{"compound": "the (110) surface of non-polar orthorhombic (Pbcn) HfO2", "system": "with water at a chemical potential of -1.0 eV from a free molecule's energy at 0 K, lowest termination found", "method": "r2SCAN+rVV10", "remark": "not checked against measurements", "water coverage [H2O per nm²]": 5.1}